Simulation summary

Compound	Symmetry	Functional	Shear modulus μ [GPa]	Modulus of elasticity [GPa]	lab value
MnFeB2	I41md	DFT (PBEsol)	186	461	-
YPt7In2	I4/mmm	r2SCAN meta-GGA	47.6	130	-
ScZrMn3Co	Amm2	r2SCAN meta-GGA	59	146	-
Rb6Ba14P6SI14	P-3	r2SCAN meta-GGA	12	29	-
Fe4N	Cmce	r2SCAN meta-GGA	59	161	Fe4N (γ', Pm-3m): Young's modulus 159 GPa
Y3GeO7	C2221	r2SCAN meta-GGA	85	218	-
Mo2OF4	Cc	r2SCAN+U	28	74	-
MnNb4Te4	Ibam	r2SCAN+rVV10	19	47	-
CsTl2Fe3O6	P21	r2SCAN+rVV10	17	45	-
PtSe	R-3m	r2SCAN meta-GGA	26	68	-
NaSc3Ti5V6N15	C2	DFT (PBEsol)	166	406	-
LiCuMgCrO4	P2/m	r2SCAN+U	93	233	-
Mo4As3	C2/m	r2SCAN meta-GGA	103	262	-
NbO2	I41/a	r2SCAN meta-GGA	89	236	NbO2 (tetragonal, I41/a): shear modulus 97.7 GPa (298 K, Hill average from single-crystal constants, ultrasonic pulse)
NiBe2	P63/mmc	r2SCAN meta-GGA	121	294	-
Gd4Mo4O11	Pbam	r2SCAN+U	59	153	-
alpha-GeS	-	r2SCAN meta-GGA	19	44	-
Mg2Co	Fm-3m	r2SCAN meta-GGA	11	31	-
TiFeAl2	I4/mmm	r2SCAN meta-GGA	37	101	-
Ba2Mn2Fe7GaO16	Pc	r2SCAN+U	51	135	-
Mg2Sc3ZrON5	Pm	r2SCAN meta-GGA	140	338	-
MnSn3	P-1	r2SCAN meta-GGA	17	45	-
Mg3SbN	P-3m1	r2SCAN meta-GGA	51	125	-
K2Ni2(PO4)3	P212121	r2SCAN meta-GGA	63	155	-